Simulation summary

the gas-phase reaction e + IrOBr4 → IrOBr3 + Br⁺ + 2e was studied in PBE0-D3(BJ)//ωB97X-D3(BJ) (remark: not checked against measurements), where its thermodynamic threshold (T = 0 K) equals 12.80 eV. Within B2GP-PLYP-D3(BJ)//ωB97X-D3(BJ), the gas-phase ion-pair formation e⁻ + CF3CHFCHF2 → CHF2CFCF3⁺ + H⁻ + e⁻ (parent molecule: 1,1,1,2,3,3-hexafluoropropane) (remark: not checked against measurements) is found to have a thermodynamic threshold (T = 0 K) of 13.50 eV. Within r2SCAN+rVV10, the reaction Si-O + NH3 → Si-NH2 + H-O of one molecule with one Si-O bond in OSG (SiCOH) with one methyl group per three Si atoms (modeled as Si30C10O55H30) (attack at Si bearing 3 O and 1 C, leaving O attached to 2 Si with a bond angle of 151°, at one 1.63 Å bond selected for a low-energy product) (remark: barely checked against measurements; the glass is a bond-switching model; probably about 0.2 eV too low, to judge by coupled cluster on molecules) is found to have a transition state energy ETS (referenced to the free gas and pristine glass) of 1.12 eV and a ΔE‡ relative to the molecule's lowest minimum beside the bond of 1.39 eV. Within PBE0-D3(BJ)//ωB97X-D3(BJ), the gas-phase dissociative electron attachment e⁻ + Ti(NEtMe) → Ti + NEtMe⁻ (remark: not checked against measurements; a ground state's spin is unsure) is found to have a thermodynamic threshold (T = 0 K) of 2.59 eV. gaseous VO(OMe)2 (name: dimethoxooxovanadium) was studied in ωB97X-D3(BJ), where its shortest centre–ligand V–O bond distance equals 1.571 Å, its largest V–O separation between centre and ligand equals 1.769 Å, its O-V-O bond angle (min.) equals 119 degrees and its widest O–V–O angle equals 122 degrees. Within r2SCAN, a defect pair of a magnesium-on-silicon substitution and antisite carbon on the silicon sublattice (Mg_Si–C_Si) in 4H-SiC (4H polytype, charge 0, C1 but nearly Cs symmetry, local vibrational mode: the highest of 4, mainly a stretch of C-C) (remark: the ground state's spin is unsure) is found to have a KE(defect C)/KE(mode) of 0.53, a fractional contribution to the mode kinetic energy from one C neighbor 1.42 Å from the defect's C of 0.43 and a polar angle θ of the displacement relative to c (defect C) of 9 degrees. the Ru(CH2CHCHCH2)(PhEt)/purge/O3/purge/H2/purge sequence for thermal ALD of Ru on Ru(0001) (doses: 10 Pa for 2 s then 100 Pa for 10 s then 100 Pa for 10 s, with 5 s purges, PhEt: ethylbenzene) was studied in a mean-field microkinetic model on optB88-vdW//rev-vdW-DF2 (worse than guessing on published processes) (remark: this model missed its lab check; the precursor already loosens a ligand as it lands; the model has no sink for the precursor's carbon, so any that stays limits growth; self-limited growth), where its net number of Ru atoms deposited per unit area per cycle at 200 °C equals 1.6 atoms/nm² and its net number of Ru atoms deposited per unit area per cycle at 400 °C equals 1.9 atoms/nm². ZrNiP2 (P4/nmm, #129) (at the r2SCAN equilibrium geometry) was studied in HSE06 + Boltzmann transport with a constant mean free path (remark: not checked against measurements), where its transverse orbital magnetoresistance ratio averaged over three axes for field times mean free path of 100 T nm equals 2.5 %, its transverse orbital magnetoresistance ratio averaged over three axes for field times mean free path of 1000 T nm equals 73 %, its ordinary (orbital) longitudinal magnetoresistance averaged over three axes at a field–mean-free-path product of 100 T nm equals 1.7 % and its ordinary (orbital) longitudinal magnetoresistance averaged over three axes at a field–mean-free-path product of 1000 T nm equals 23 %. the gas-phase dissociative electron attachment e⁻ + Al(MeCp)Me2 → AlMe2⁻ + MeCp was studied in ωB97M-V//ωB97X-D3(BJ) (remark: not checked against measurements), where its thermodynamic threshold (T = 0 K) equals 2.54 eV. A gallium-on-boron substitution (Ga_B) in zinc blende BAs (N_defect = 1E+20 cm-3, zero defect charge) was studied in PBEsol (partly with r2SCAN force constants) + T-matrix and Boltzmann transport (remark: the same calculation in r2SCAN missed its lab check), where its κL (300 K, defect mass perturbation only) equals 247 W/mK and its κL (300 K, defect IFC perturbation only) equals 246 W/mK. A titanium-on-hafnium substitution (Ti_Hf) in ferroelectric orthorhombic HfO2 (N↑ − N↓ equivalent to 0 μB at q = 0 and 1 μB at q = -1) was studied in DD-r2SCAN (remark: such values missed their lab check), where its vertical transition energy for radiative electron capture, initial charge state 0 equals 1.71 eV, its vertical optical ionization energy, electron to the conduction band, initial charge state -1 equals 3.97 eV, its vertical emission energy for radiative capture of a hole by the defect in charge state -1 equals 2.91 eV and its vertical optical transition energy for hole ionization at q = 0 equals 5.17 eV. Within r2SCAN+rVV10, polar o-ZrO2 with 12.5% of the cations replaced by Sb and 3.12% of the O sites left vacant as compensation (σ = 0, Zr28Sb4O62 SQS (one configuration), lowest path found for P reversal of 32 f.u., no constraint on the path) is found to have a saddle-point volume per cation site of 34.77 Å³ and a calculated electronic band gap (at the transition state) of 2.56 eV. CsRh2As2 (I4/mmm) (r2SCAN structure) was studied in PBEsol + Boltzmann transport with a constant mean free path (remark: the same calculation in r2SCAN missed its lab check; so anisotropic that a polycrystal's value can lie far from the mean), where its apparent carrier conc. n_Hall at 295 K (from magnitude of avg. RH) equals 0.767 ×10²² cm⁻³ and its Hall mobility per nm of mean free path at 295 K equals 3.05 cm2/V·s. Within r2SCAN+rVV10, InMe3 adsorbed on TiN(111), with a full layer of NH in the places of the next N (coverage 1.08 per nm², intact) (remark: an idealized termination) is found to have a closest bonding distance of adsorbate In to surface N of 2.55 Å and a largest change in In-C bond length on adsorption of 0.030 Å. AuCu3-type LuPt3 (at the r2SCAN equilibrium geometry) was studied in PBEsol, where its average Fermi velocity equals 5.04 ×10⁵ m/s. Within a collision-limit estimate on ωB97M-V//PBE0-D3(BJ), the gas-phase reaction Ir(iPr-amd)(cod) → Ir(iPr-amd) + cod (cod: 1,5-cyclooctadiene, iPr-amd: N,N'-diisopropylacetamidinato) (remark: not checked against measurements) is found to have a log10 of an upper bound on the high-pressure rate constant in s⁻¹ at 200 °C of -29.1, a log10 of an upper bound on the high-pressure rate constant in s⁻¹ at 300 °C of -20.3 and a log10 of an upper bound on the high-pressure rate constant in s⁻¹ at 400 °C of -14.1.